Calculated properties

At the PBE+D3 level, tetragonal ordered Cs0.5K0.5F(110) (space group #123) (11.7 Å thick) (remark: doubtful) shows a computed band-gap energy of 5.1 eV. According to PBE, Ge replacing Sb in C1b MnPtSb (substitution level 1/8) has a substitution energy of 0.3 eV. At the PBE level, monoclinic TiSiN2O (space group #9) shows a formation energy per atom of -1.7 eV per atom. At the PET-MAD-S 1.6 (machine-learned potential) level, triclinic ordered ZnSi0.25Ge0.75N2 (space group #1) shows a shear modulus (VRH average) of 83.34 GPa, a Hill Young's modulus E_H of 214.9 GPa, a maximum phonon frequency at Γ (simulation cell) of 841.9 cm⁻¹, a ΔH_mix relative to ZnGeN2 (P21/c) and ZnSiN2 (P21/c) of 3.591 meV/atom, a Poisson's ratio (Hill) of 0.289 and a longitudinal wave velocity of the polycrystalline aggregate of 7.137 km/s. At the PBE level, a two-dimensional crystal of AlPN2 shows an E_vac − E_CBM of 4.4 eV. At the PBE level, zinc-blende aluminum phosphide(110) (space group #216) (11.6 Å thick) shows an IP of 5.8 eV. At the PBEsol level, trigonal In2GaP2Sb (space group #156) (remark: doubtful) shows an elastic tensor component C44 of 23.45 GPa, a Poisson's ratio (Hill) of 0.353 and an estimated Vickers hardness (empirical correlation) of 2.860 GPa. According to PW91, tetragonal PbBi(110) (space group #123) (15.0 Å thick) has a DOS within ~0.2 eV of E_F of 0.651 states/eV per atom. According to PET-OMat-S (machine-learned potential), trigonal YZrRu2Cu2 (space group #156) has an elastic tensor component C44 of 22.94 GPa. According to PBE, neutral F at an interstitial site in rhombohedral ordered LiTa0.5Nb0.5O3 (space group #146) (40-atom supercell) has a cell spin magnetic moment of 1 Bohr magnetons and a maximum atom-resolved spin moment of 0.086 Bohr magnetons. According to PBEsol, orthorhombic IrCo2NiAl4 (space group #47) has a formation energy per atom of -0.7 eV per atom. At the SevenNet-l3i5 (machine-learned potential) level, the (100) surface of Ba2SnPbO6 (space group I4/m) (8.9 Å film) shows a surface energy γ of 0.8 J/m². According to r2SCAN, orthorhombic Ba2PdO3(100) (space group #71) (9.7 Å thick) has a DOS within ~0.2 eV of E_F of 0.264 states/eV per atom. According to LDA, triclinic ZnInAl3 (space group #2) has a DOS within ~0.4 eV of E_F of 0.396 states/eV per atom. At the PBEsol level, monoclinic ordered In0.25Ga0.75P0.5As0.5 (space group #8) shows a formation energy per atom of -0.3 eV per atom. According to Tersoff (force field), cubic ordered Si0.875Ge0.125 (space group #215) has an average volume per atom of 20 Å³/atom. According to PBE, Cr replacing Fe in hexagonal BaFe2Al9 (space group #191) (substitution level 1/4) has a substitution energy of 1.5 eV. At the r2SCAN level, hexagonal TiCoSi(10-10) (space group #189) (15.6 Å thick) shows a DOS within ~0.2 eV of E_F of 0.841 states/eV per atom. At the r2SCAN level, fluorite-type scandium dihydride (space group #225) shows a DOS within ~0.2 eV of E_F of 0.224 states/eV per atom and a ⟨v_F⟩ of 5.919 10⁵ m/s. According to PBE, Zn substituting for Mg in MgInAlO4 (space group R3m) (1 in 4) has a substitution energy of 2.6 eV. At the r2SCAN level, trigonal Pd2AuInSn (space group #156) shows a lattice constant a of 4.459 Å and a cell parameter along the c axis of 5.609 Å. According to PBEsol, Si replacing Ga in trigonal gallium arsenide (space group #156) (substitution level 1/18) (remark: doubtful) has a substitution energy of 1.1 eV. At the PBEsol level, a neutral W vacancy defect (next to 2 Ge and 8 Si) in orthorhombic W3Ge2Si4 (space group #42) (27 atoms per supercell, pure elements as reference) (remark: doubtful: it includes the strain energy of another functional's geometry) shows a formation enthalpy of 3.0 eV. According to LDA, a sheet of TiGePTe2 (space group R3m) (3 layers) has a DOS within ~0.2 eV of E_F of 0.440 states/eV per atom. At the PBEsol level, a (100)-oriented film of alumina (approximately 12 Å thick, with Sc on the outermost Al sites) shows a nearest-neighbor distance averaged over all atoms of 1.801 Å, a geometric thickness (center to center of the outermost atoms) of 9.945 Å and a substituent–host NN distance in the slab of 2.021 Å. According to PBEsol, Ca4IBr7 (space group Cm) has an effective mass of electrons of 0.72 m0. According to SevenNet-0+D3(BJ) (machine-learned potential), Bi4Sb4S6Te5Se (space group Pm) has an average volume per atom of 28 Å³/atom. At the PBEsol level, Al substituting for Ge in A15 V3Ge (space group Pm-3n) (1 in 8) shows a lattice constant a of 4.712 Å, an average distance from the impurity site to the 12 nearest atoms of 2.651 Å and a relative change in volume per atom of 0.383 %. According to PBE, AlGa3P4 (space group P-43m) has a maximum phonon frequency at Γ (simulation cell) of 417.4 cm⁻¹ and a ΔH_mix relative to AlP (F-43m) and GaP (F-43m) of 2.359 meV/atom. According to PW91, tetragonal TiVO4(100) (space group #113) (9.1 Å thick) (remark: doubtful) has a DOS within ~0.2 eV of E_F of 0.202 states/eV per atom and a DOS spin polarization near E_F of 99.61 %. At the PBE0@PBE level, a two-dimensional crystal of trigonal MoSeTe (space group #164) (layer count 1) (remark: doubtful) shows an IP of 6.0 eV. According to HSEsol, a (111)-oriented film of YIn3 (ca. 11 Å thick) (remark: doubtful: this k-mesh is coarse for a metal) has a vacuum work function of 3.9 eV.